Computed values

We ran r2SCAN meta-GGA on MgGa8 in I4/mmm and found that its unscreened Drude plasma frequency ħω_p is 9.26 eV, its lowest plasmon energy is 13.65 eV, its localized surface plasmon resonance quality factor −ε_1/ε_2 at 633 nm is 2.7, its solar energy absorption of an opaque layer is 9 %, its T_vis of a 10 nm film is 8 % and its hyperbolic window width is 0.00 eV.